Simulation summary

| Compound | Space group | Case | Functional | Remark | Result |
|---|---|---|---|---|---|
| TaNbCN | R3m | B_C center, 1 of 7 replaced | DFT-LDA | - | DOS within ~0.4 eV of EF 0.316 states/eV per atom |
| Zr3C2N | P6322 | - | DFT (PBEsol) | - | DOS within ~0.4 eV of EF 0.313 states/eV per atom; Voigt–Reuss–Hill shear modulus 149.7 GPa; E_VRH 371.9 GPa; maximum phonon frequency at Γ (simulation cell) 681.2 1/cm |
| pyrite-type SiP2 | Pa-3 | neutral Si_P center, 24 atoms/cell | DFT-LDA | - | DOS within ~0.4 eV of EF 0.193 states/eV per atom |
| ZrTa2C3 | P-3m1 | - | DFT (PBE) | - | DOS within ~0.4 eV of EF 0.295 states/eV per atom |
| Hf4Zr4C3N5 | P1 | neutral Vac_Zr center (site 2 of 4), 32 atoms/cell | DFT (PBE) | - | DOS within ~0.4 eV of EF 0.203 states/eV per atom |
| TiRhCu2Al8 | P422 | neutral O_i center, 24 atoms/cell | DFT (r2SCAN) | - | DOS within ~0.4 eV of EF 0.388 states/eV per atom |
| WMoN2 | P63/mmc | - | DFT (PBEsol) | - | DOS within ~0.4 eV of EF 0.410 states/eV per atom |
| AlGaCuO4 | Cm | - | DFT (PBE) | doubtful | DOS within ~0.4 eV of EF 0.368 states/eV per atom |
| TiSnSe4 | P-3m1 | - | PBE+D3(BJ) | - | DOS within ~0.4 eV of EF 0.278 states/eV per atom |
| ThGeSe | I4/mmm | Bi substituting for Ge, 1 in 10 | DFT (PBEsol) | - | DOS within ~0.4 eV of EF 0.253 states/eV per atom |
| hexagonal Ta5Si3 | P63/mcm | - | BLYP | - | DOS within ~0.4 eV of EF 0.627 states/eV per atom |
| GeSe2 | P-3m1 | - | r2SCAN+rVV10 | - | DOS within ~0.4 eV of EF 0.191 states/eV per atom |
| ThIrGa | P31m | neutral Th vacancy, 27-atom cell | DFT (r2SCAN) | - | DOS within ~0.4 eV of EF 0.645 states/eV per atom |
| LiAg7 | Fm-3m | Au_Ag center (next to 12 Ag), 1 of 28 replaced | DFT-LDA | - | DOS within ~0.4 eV of EF 0.282 states/eV per atom |
| NbWCN | Pmm2 | neutral C_N center, 32 atoms/cell | r2SCAN+SOC | - | DOS within ~0.4 eV of EF 0.142 states/eV per atom |
| VMoN2 | P-3m1 | neutral Va_N center, 36 atoms/cell | DFT (r2SCAN) | - | DOS within ~0.4 eV of EF 0.469 states/eV per atom |
| PtNiSi2 | Pmc21 | neutral Si_Ni center, 32 atoms/cell | DFT (PBE) | - | DOS within ~0.4 eV of EF 0.300 states/eV per atom |
| Zr2V3Fe | R-3m | Sc_Zr center, 25% Sc substitution | DFT (PBE) | - | DOS within ~0.4 eV of EF 1.068 states/eV per atom |
| Zr3CN2 | P-3m1 | - | DFT (r2SCAN) | - | DOS within ~0.4 eV of EF 0.267 states/eV per atom |
| HfTiGe2Si2 | F222 | - | DFT (r2SCAN) | - | DOS within ~0.4 eV of EF 0.322 states/eV per atom |
| ZrNb3Si2C6 | P3m1 | - | DFT (PBE) | - | DOS within ~0.4 eV of EF 0.295 states/eV per atom |
| TaSi2C3 | P3m1 | Cr_Ta center (site 2 of 2), 1 of 8 replaced | r2SCAN+rVV10 | - | DOS within ~0.4 eV of EF 0.143 states/eV per atom; spin polarisation in the vicinity of the Fermi level -0.10 %; total magnetic moment per cell 2.335 μ_B; maximum local spin moment 1.618 μ_B |
| AuInSe2 | R3m | - | DFT (PBEsol) | - | DOS within ~0.4 eV of EF 0.207 states/eV per atom |
| NbMo | Cmmm | neutral Nb_Mo center, biaxial ε∥ = -1.5% on (100), 32 atoms/cell | optB88-vdW | - | DOS within ~0.4 eV of EF 0.675 states/eV per atom |